With PET-OMat-S (machine-learned potential), we obtain for Nb5B2P (space group I4/mcm, No. 140) a formation energy of -0.7 eV per atom. Calculations on Sr2PdNi3As4 (strontium palladium nickel arsenide) (space group P-4m2, No. 115) with optB86b-vdW yield a formation energy of -0.7 eV per atom. With TM, we obtain for TiV (space group P4/nmm) a formation energy of 0.0 eV per atom. Calculations on IrAl3 intermetallic (space group P4_2/mnm, No. 136) with hybrid DFT (HSE06) (remark: doubtful: it includes the strain energy of another functional's geometry) yield a formation energy of -0.7 eV per atom. Calculations on β-WSnO4 with WC (remark: doubtful: it includes the strain energy of another functional's geometry) yield a formation energy of -1.9 eV per atom. When WSnO4 (phase not stated) is measured, the formation enthalpy is -1163 kJ/mol (298 K). Calculations on AlYO3 (aluminum yttrium oxide) (space group C2/m, No. 12) with WC (remark: doubtful: it includes the strain energy of another functional's geometry) yield a formation energy of -3.4 eV per atom. When AlYO3 (perovskite, Pnma) is measured, the formation enthalpy is -1813.4 kJ/mol (298 K). With vdW-DF2, we obtain for Sr2Ca2In2N (strontium calcium indium nitride) (space group I4_1/amd, No. 141) (remark: doubtful: it includes the strain energy of another functional's geometry) a formation energy of -0.6 eV per atom. Calculations on ReSTe (space group P-1) with revTPSS (remark: doubtful: it includes the strain energy of another functional's geometry) yield a formation energy of -0.3 eV per atom. Calculations on TaV2Ir3Rh3Co3 (space group P-1, No. 2) with SevenNet-l3i5 (machine-learned potential) yield a formation energy of -0.4 eV per atom. Calculations on Ca2Pd6Ge3 (calcium palladium germanide) (space group P-62m, No. 189) with hybrid DFT (HSE06) (remark: doubtful: it includes the strain energy of another functional's geometry) yield a formation energy of -0.7 eV per atom. Calculations on V2WRh intermetallic (space group P4/mmm, No. 123) with DFT (LDA) (remark: doubtful: it includes the strain energy of another functional's geometry) yield a formation energy of -0.2 eV per atom. With SevenNet-l3i5 (machine-learned potential), we obtain for Mg2Pd5Ag3Au2 intermetallic (space group Cm, No. 8) a formation energy of -0.3 eV per atom. With PET-OMat-S (machine-learned potential), we obtain for In2AlGaNAs3 (space group Aem2) a formation energy of -0.2 eV per atom. With PET-MAD-S 1.6 (machine-learned potential), we obtain for PtCu6 intermetallic (space group R-3m, No. 166) a formation energy of 0.0 eV per atom. Calculations on Mo2ReSSe5 (space group Cm, No. 8) with BEEF-vdW (remark: doubtful: it includes the strain energy of another functional's geometry) yield a formation energy of -0.5 eV per atom. Calculations on NiC2N2SeS (space group Cm, No. 8) with r2SCAN+rVV10 yield a formation energy of 0.1 eV per atom. With DFT (r2SCAN), we obtain for Ti3MoN2 (titanium molybdenum nitride) (space group C2/m, No. 12) a formation energy of -1.2 eV per atom. With optPBE-vdW, we obtain for Ti5VSn2O2 (titanium vanadium tin oxide) (space group Amm2, No. 38) (remark: doubtful: it includes the strain energy of another functional's geometry) a formation energy of -1.2 eV per atom. Calculations on Ge4Se3Te (space group P2_1/m, No. 11) with DFT (LDA) (remark: doubtful: it relaxed to a cell whose proportions differ from the given one's by over 8%) yield a formation energy of -0.2 eV per atom. With PET-OMat-S (machine-learned potential), we obtain for CoNi2Cu2 intermetallic (space group P-3m1, No. 164) a formation energy of 0.0 eV per atom. Calculations on BaWN3 (space group C2/m) with PET-OMat-S (machine-learned potential) yield a formation energy of -0.7 eV per atom. With r2SCAN+rVV10, we obtain for GeSeTe (space group P3m1, No. 156) (remark: doubtful: it includes the strain energy of another functional's geometry) a formation energy of 0.0 eV per atom. Calculations on CsRbH2BrCl3 (space group C2, No. 5) with SCAN+rVV10 yield a formation energy of -1.4 eV per atom. With DFT-PBEsol, we obtain for SrPbSe2 (strontium lead selenide) (space group P4/mmm, No. 123) a formation energy of -1.3 eV per atom.